Computed values

[GGA-PBEsol] Cu₂LiCsBr₄ (I222, #23): volume per atom = 30.9 A^3/atom